Q: What does r2SCAN+U give for Ca2 Mo1 O6 Ti1 (No. 2)?
A: The elastic modulus c$_{24}$ is 1.2 GPa, the elastic modulus c$_{25}$ is -2.1 GPa, the elastic modulus c$_{26}$ is -10.4 GPa, the elastic modulus c$_{34}$ is -10.9 GPa, the elastic modulus c$_{35}$ is 0.1 GPa and the elastic modulus c$_{36}$ is 0.4 GPa.

Task: estimate the DFT (r2SCAN) result for ZnCrO$_{4}$ (P2$_{1}$/c).
Answer: elastic modulus c$_{46}$ 3.0 GPa

Task: estimate the DFT (r2SCAN) result for Na2LiAlH6 (Fm-3m).
Answer: elastic modulus c$_{11}$ 70.5 GPa, elastic modulus c$_{12}$ 20.3 GPa and elastic modulus c$_{44}$ 36.2 GPa

Task: estimate the DFT (r2SCAN) result for AgCrSnSe3 (Cmcm).
Answer: elastic modulus c$_{44}$ 16.6 GPa, elastic modulus c$_{55}$ 24.5 GPa and elastic modulus c$_{66}$ 21.3 GPa

Q: What does DFT (r2SCAN) give for SmTl (P4/mmm)?
A: The elastic modulus c$_{11}$ is 63.7 GPa, the elastic modulus c$_{12}$ is 55.9 GPa, the elastic modulus c$_{13}$ is 56.0 GPa, the elastic modulus c$_{33}$ is 77.1 GPa, the elastic modulus c$_{44}$ is 38.3 GPa and the elastic modulus c$_{66}$ is 35.0 GPa.

Q: What does DFT (r2SCAN) give for MgHgS$_{2}$ (Pna2$_{1}$)?
A: The elastic modulus c$_{44}$ is 15.1 GPa, the elastic modulus c$_{55}$ is 14.8 GPa and the elastic modulus c$_{66}$ is 16.7 GPa.

Task: estimate the DFT (r2SCAN) result for NbSbO$_{4}$ (Pna2$_{1}$).
Answer: elastic modulus c$_{11}$ 166 GPa, elastic modulus c$_{12}$ 36.4 GPa, elastic modulus c$_{13}$ 28.9 GPa, elastic modulus c$_{22}$ 99.2 GPa, elastic modulus c$_{23}$ 49.7 GPa and elastic modulus c$_{33}$ 164 GPa

Task: estimate the DFT (r2SCAN) result for Ga$_{5}$Al (I4/mcm) (remark: elastically unstable).
Answer: elastic modulus c$_{11}$ 82.3 GPa, elastic modulus c$_{12}$ 44.6 GPa, elastic modulus c$_{13}$ 54.7 GPa, elastic modulus c$_{33}$ 83.3 GPa, elastic modulus c$_{44}$ -0.8 GPa and elastic modulus c$_{66}$ 9.6 GPa

Q: What does DFT (r2SCAN) give for Hg$_{2}$Mo$_{2}$O$_{7}$ (P-1)?
A: The elastic modulus c$_{45}$ is -4.2 GPa, the elastic modulus c$_{46}$ is 0.0 GPa and the elastic modulus c$_{56}$ is -3.2 GPa.

Q: What does r2SCAN+U+rVV10 give for MnC2O4·2H2O (C2/c)?
A: The elastic modulus c$_{11}$ is 21.2 GPa, the elastic modulus c$_{12}$ is 9.7 GPa, the elastic modulus c$_{13}$ is 13.0 GPa, the elastic modulus c$_{22}$ is 167 GPa, the elastic modulus c$_{23}$ is 33.5 GPa and the elastic modulus c$_{33}$ is 100 GPa.

Q: What does DFT (r2SCAN) give for LaIrCu$_{4}$ (Cmmm)?
A: The elastic modulus c$_{44}$ is 67.5 GPa, the elastic modulus c$_{55}$ is 41.9 GPa and the elastic modulus c$_{66}$ is 61.3 GPa.

Q: What does r2SCAN+rVV10 give for C$_{8}$H$_{14}$F$_{2}$O$_{5}$ (P-1)?
A: The elastic modulus c$_{24}$ is 3.0 GPa, the elastic modulus c$_{25}$ is 6.2 GPa, the elastic modulus c$_{26}$ is 9.5 GPa, the elastic modulus c$_{34}$ is 4.3 GPa, the elastic modulus c$_{35}$ is 0.5 GPa and the elastic modulus c$_{36}$ is 1.0 GPa.

Q: What does DFT (r2SCAN) give for InTi$_{3}$N$_{2}$ (P6$_{3}$/mmc)?
A: The elastic modulus c$_{11}$ is 346 GPa, the elastic modulus c$_{12}$ is 79.5 GPa, the elastic modulus c$_{13}$ is 112 GPa, the elastic modulus c$_{33}$ is 312 GPa and the elastic modulus c$_{44}$ is 116 GPa.

Q: What does DFT (r2SCAN) give for Y$_{3}$BS$_{6}$ (Cmc2$_{1}$)?
A: The elastic modulus c$_{44}$ is 21.6 GPa, the elastic modulus c$_{55}$ is 29.7 GPa and the elastic modulus c$_{66}$ is 29.3 GPa.

Q: What does DFT (r2SCAN) give for Mg$_{2}$Ti$_{3}$VS$_{8}$ (Cm)?
A: The elastic modulus c$_{11}$ is 125 GPa, the elastic modulus c$_{12}$ is 61.4 GPa, the elastic modulus c$_{13}$ is 53.7 GPa, the elastic modulus c$_{22}$ is 133 GPa, the elastic modulus c$_{23}$ is 56.8 GPa and the elastic modulus c$_{33}$ is 135 GPa.

Q: What does DFT (r2SCAN) give for Y$_{4}$MgRu$_{3}$ (P4/mmm)?
A: The elastic modulus c$_{11}$ is 146 GPa, the elastic modulus c$_{12}$ is 79.0 GPa, the elastic modulus c$_{13}$ is 61.1 GPa, the elastic modulus c$_{33}$ is 145 GPa, the elastic modulus c$_{44}$ is 38.9 GPa and the elastic modulus c$_{66}$ is 56.3 GPa.

Q: What does DFT (r2SCAN) give for V$_{4}$Mo$_{4}$Cr (I4/mmm)?
A: The elastic modulus c$_{11}$ is 386 GPa, the elastic modulus c$_{12}$ is 125 GPa, the elastic modulus c$_{13}$ is 124 GPa, the elastic modulus c$_{33}$ is 382 GPa, the elastic modulus c$_{44}$ is 68.7 GPa and the elastic modulus c$_{66}$ is 67.8 GPa.

Q: What does r2SCAN+rVV10 give for C$_{11}$H$_{16}$ClNO$_{2}$ (P-1)?
A: The elastic modulus c$_{24}$ is -1.4 GPa, the elastic modulus c$_{25}$ is 0.4 GPa, the elastic modulus c$_{26}$ is -3.7 GPa, the elastic modulus c$_{34}$ is 0.3 GPa, the elastic modulus c$_{35}$ is 1.4 GPa and the elastic modulus c$_{36}$ is -4.3 GPa.

Q: What does DFT (r2SCAN) give for Li$_{4}$TaN$_{3}$ (Ibca)?
A: The elastic modulus c$_{44}$ is 63.4 GPa, the elastic modulus c$_{55}$ is 70.7 GPa and the elastic modulus c$_{66}$ is 59.4 GPa.

Q: What does DFT (r2SCAN) give for Mn2RhCu (Pmm2)?
A: The elastic modulus c$_{11}$ is 196 GPa, the elastic modulus c$_{12}$ is 128 GPa, the elastic modulus c$_{13}$ is 60.9 GPa, the elastic modulus c$_{22}$ is 149 GPa, the elastic modulus c$_{23}$ is 118 GPa and the elastic modulus c$_{33}$ is 273 GPa.

Q: What does DFT (r2SCAN) give for Fe$_{2}$Al$_{13}$ (P-1)?
A: The elastic modulus c$_{24}$ is 0.8 GPa, the elastic modulus c$_{25}$ is -1.0 GPa, the elastic modulus c$_{26}$ is 1.6 GPa, the elastic modulus c$_{34}$ is -0.6 GPa, the elastic modulus c$_{35}$ is 11.2 GPa and the elastic modulus c$_{36}$ is 4.8 GPa.

Task: estimate the r2SCAN+rVV10 result for Ag$_{2}$SiTeS$_{4}$ (P1).
Answer: elastic modulus c$_{11}$ 87.0 GPa, elastic modulus c$_{12}$ 48.9 GPa, elastic modulus c$_{13}$ 42.5 GPa, elastic modulus c$_{22}$ 65.8 GPa, elastic modulus c$_{23}$ 34.5 GPa and elastic modulus c$_{33}$ 44.8 GPa

Task: estimate the DFT (r2SCAN) result for Hf6Sn2P (P-62m).
Answer: elastic modulus c$_{11}$ 226 GPa, elastic modulus c$_{12}$ 79.4 GPa, elastic modulus c$_{13}$ 107 GPa, elastic modulus c$_{33}$ 169 GPa and elastic modulus c$_{44}$ 85.8 GPa

Task: estimate the DFT (r2SCAN) result for Ta$_{3}$NbC (C2/m).
Answer: elastic modulus c$_{11}$ 330 GPa, elastic modulus c$_{12}$ 174 GPa, elastic modulus c$_{13}$ 131 GPa, elastic modulus c$_{22}$ 373 GPa, elastic modulus c$_{23}$ 149 GPa and elastic modulus c$_{33}$ 362 GPa